r2SCAN molecular dynamics run on non-crystalline SiO2 with Si-CH3 groups at 4.1 per nm², one impact of a neutral 25 eV Kr atom, incident along the normal, aimed at a point 0.1 Å from the highest Si atom, on a line that passes 1.28 Å from H 1.7 Å above the top and 1.40 Å from C 0.8 Å above the top, slab at 0 K, depths below the host's highest atom, negative above it (remark: the total energy wasn't well conserved; one trajectory, not a mean; a learned potential made the glass) finished: E_kin of the projectile at 1.3 fs = 25.01 eV, E_kin of the projectile at 10.3 fs = 24.91 eV, E_kin of the projectile at 19.3 fs = 24.21 eV, E_kin of the projectile at 28.3 fs = 22.17 eV, E_kin of the projectile at 37.3 fs = 18.67 eV, E_kin of the projectile at 47.8 fs = 10.64 eV